non-crystalline Si3N4 with 4.3 surface NH2 and 4.3 surface NH per square nanometer, reaction triazole → C2H2N3* + H* (by N-H scission, opening one of the surface's Si-N bonds; triazole = 1,2,4-triazole), 10 Pa gas pressure, 1.16 nm² cell by transition-state theory on r²SCAN+rVV10 (remark: this method missed its lab check on sticking probabilities; a lower path may exist; an unconfirmed saddle; its edge-sharing tetrahedra may be unusually reactive; one patch of a glass that a learned potential made; the slab has a lower form; with estimated vibrations) => Arrhenius activation energy of the reaction from the adsorbed state at 250 °C 0.88 eV, log10(ν / s⁻¹) of the reaction out of the adsorbed state at 250 °C 12.4, lg(k/s⁻¹) for the reaction starting from the adsorbed state, 250 °C 3.9, log10(k_rev/s⁻¹) at 250 °C 5.7, log10 of forward reaction events per site per second at 250 °C, disregarding the reverse reaction 0.7
a-Al2O3 with a surface OH coverage of 7.2 per nm², reaction [C2H3O2]* + Mo(cht)(CO)3 → [C2H3O2]Mo(cht)(CO)2* + CO (Mo(cht)(CO)3 = tricarbonyl(cycloheptatriene)molybdenum) at a full inhibitor layer of acetic acid (bound by AcOH + OH* → C2H3O2* + H2O; 5.4 per nm²), less one molecule per cell,, 10 Pa gas pressure, 1.11 nm² cell by transition-state theory on optB88-vdW//r²SCAN+rVV10 (remark: not checked against measurements; from a constrained structure, not a true saddle; one patch of a glass that a learned potential made; the reference layer relaxed to a lower form; the slab has a lower form; with estimated vibrations) => Arrhenius activation energy of the reaction from the adsorbed state at 250 °C 1.77 eV, lg(k/s⁻¹) for the reaction starting from the adsorbed state, 250 °C -5.2, log10(k_rev/s⁻¹) at 250 °C 6.0, log10 of the reaction probability per impingement at T = 250 °C -14.0
a-SiO2 with a surface OH coverage of 4.1 per nm², reaction O-H* + HfCl4 → O-HfCl3* + HCl at a full inhibitor layer of tris(dimethylamino)(methyl)silane (bound by SiMe(NMe2)3 + H* → SiC5H15N2* + C2H7N; 1.4 per nm²), 10 Pa gas pressure, 1.45 nm² cell by transition-state theory on rev-vdW-DF2//r²SCAN+rVV10 (remark: not checked against measurements; one patch of a glass that a learned potential made; the slab has a lower form; with estimated vibrations) => Arrhenius activation energy of the reaction from the adsorbed state at 250 °C 0.73 eV, lg(k/s⁻¹) for the reaction starting from the adsorbed state, 250 °C 6.1, log10 of the reaction probability per impingement at T = 250 °C -5.6
clean (110) surface of tungsten, reaction aniline → NHPh* + H* (by N-H scission), 10 Pa gas pressure, 1.13 nm² cell by transition-state theory on r²SCAN+rVV10 (remark: this method missed its lab check on sticking probabilities) => Arrhenius activation energy of the reaction from the adsorbed state at 250 °C 0.76 eV, log10(ν / s⁻¹) of the reaction out of the adsorbed state at 250 °C 13.5, lg(k/s⁻¹) for the reaction starting from the adsorbed state, 250 °C 6.2, log10(k_rev/s⁻¹) at 250 °C 2.2, log10 of the reaction probability per impingement at T = 250 °C 0.0
a-HfO2 with a surface OH coverage of 6.7 per nm², reaction O-H* + MoCl5 → O-MoCl4* + HCl at a full inhibitor layer of acetic acid (bound by AcOH + OH* → C2H3O2* + H2O; 6.7 per nm²), less one molecule per cell,, 10 Pa gas pressure, 1.19 nm² cell by transition-state theory on optB88-vdW//r²SCAN+rVV10 (remark: not checked against measurements; a surface atom is drawn up, over an unknown barrier; from a constrained structure, not a true saddle; one patch of a glass that a learned potential made; with estimated vibrations) => Arrhenius activation energy of the reaction from the adsorbed state at 400 °C 2.97 eV, lg(k/s⁻¹) for the reaction starting from the adsorbed state, 400 °C -9.1, log10 of the reaction probability per impingement at T = 400 °C -17.5
clean (0001) surface of ruthenium, reaction Ti(NMe2)4 → C8H23N4Ti* + H* (by C-H scission; Ti(NMe2)4 = tetrakis(dimethylamido)titanium) at a full inhibitor layer of butanethiol (bound by BuSH → C4H9S* + ½ H2; 5.7 per nm²), 10 Pa gas pressure, 1.57 nm² cell by transition-state theory on rev-vdW-DF2//r²SCAN+rVV10 (remark: not checked against measurements; a surface atom is drawn up, over an unknown barrier; from a constrained structure, not a true saddle; with estimated vibrations) => Arrhenius activation energy of the reaction from the adsorbed state at 250 °C 5.18 eV, lg(k/s⁻¹) for the reaction starting from the adsorbed state, 250 °C -41.8, log10 of the reaction probability per impingement at T = 250 °C -56.7
amorphous TiO2 with 4.1 OH per nm², reaction O-H* + Ru(tmm)(CO)3 → O-Ru(CO)3(tmm·H)* (Ru(tmm)(CO)3 = tricarbonyl(trimethylenemethane)ruthenium) at a full inhibitor layer of acetylacetone (enol) (bound by Hacac + OH* → C5H7O2* + H2O; 2.0 per nm²), 1.46 nm² cell, gas at 10 Pa by transition-state theory on ωB97M-V//r²SCAN+rVV10 (remark: not checked against measurements; from a constrained structure, not a true saddle; one patch of a glass that a learned potential made; with estimated vibrations) => Arrhenius activation energy of the reaction from the adsorbed state at 250 °C 1.58 eV, lg(k/s⁻¹) for the reaction starting from the adsorbed state, 250 °C -2.5, log10(k_rev/s⁻¹) at 250 °C 2.5, log10 of forward reaction events per site per second at 250 °C, disregarding the reverse reaction -8.5
clean (110) surface of molybdenum, reaction MoO2Cl2 → MoO2Cl* + Cl* at a full inhibitor layer of 3-hexyne (bound by hexyne → C6H9* + ½ H2; 3.3 per nm²), 10 Pa gas pressure, 1.54 nm² cell by transition-state theory on optB88-vdW//r²SCAN+rVV10 (remark: not checked against measurements; from a constrained structure, not a true saddle; the adsorbed precursor is ionized, so this holds only at about one per cell; the top may be a constrained point on the way into the layer; with estimated vibrations) => Arrhenius activation energy of the reaction from the adsorbed state at 400 °C 0.67 eV, lg(k/s⁻¹) for the reaction starting from the adsorbed state, 400 °C 6.8
clean (111) surface of copper, reaction [C6H6N]* + HfCp(NMe2)3 → NMe2* + [C6H6N]Hf(C5H5)(NMe2)2 (HfCp(NMe2)3 = (cyclopentadienyl)tris(dimethylamido)hafnium) at a full inhibitor layer of aniline (bound by aniline → C6H6N* + ½ H2; 5.4 per nm²), 10 Pa gas pressure, 1.48 nm² cell by transition-state theory on r²SCAN+rVV10 (remark: not checked against measurements; a surface atom is drawn up, over an unknown barrier; an inhibitor lifts off the surface, over an unknown barrier; from a constrained structure, not a true saddle; with estimated vibrations) => Arrhenius activation energy of the reaction from the adsorbed state at 250 °C 3.00 eV, log10(ν / s⁻¹) of the reaction out of the adsorbed state at 250 °C 12.7, lg(k/s⁻¹) for the reaction starting from the adsorbed state, 250 °C -16.2, log10 of the reaction probability per impingement at T = 250 °C -30.3
bare Co(0001), reaction CoCp2 → C10H9Co* + H* (by C-H scission; CoCp2 = bis(cyclopentadienyl)cobalt) at a full inhibitor layer of bis(dimethylamino)dimethylsilane (bound by SiMe2(NMe2)2 → SiC6H17N2* + ½ H2; 0.7 per nm²), 1.47 nm² cell, gas at 10 Pa by transition-state theory on rev-vdW-DF2//r²SCAN+rVV10 (remark: not checked against measurements; its electronic state is in doubt; with estimated vibrations) => Arrhenius activation energy of the reaction from the adsorbed state at 250 °C 0.01 eV, lg(k/s⁻¹) for the reaction starting from the adsorbed state, 250 °C 11.1, log10(k_rev/s⁻¹) at 250 °C 5.6, log10 of the reaction probability per impingement at T = 250 °C 0.0
bare TiN(100), reaction HfCl4 → HfCl3* + Cl* at a full inhibitor layer of pyridine (bound by pyridine → C5H4N* + ½ H2; 4.5 per nm²), 1.78 nm² cell, gas at 10 Pa by transition-state theory on rev-vdW-DF2//r²SCAN+rVV10 (remark: not checked against measurements; from a constrained structure, not a true saddle; other bonds change too; the inhibitors move aside, over an unknown barrier; the top may be a constrained point on the way into the layer; with estimated vibrations) => Arrhenius activation energy of the reaction from the adsorbed state at 250 °C 1.90 eV, lg(k/s⁻¹) for the reaction starting from the adsorbed state, 250 °C -5.3, log10(k_rev/s⁻¹) at 250 °C 1.3, log10 of forward reaction events per site per second at 250 °C, disregarding the reverse reaction -15.6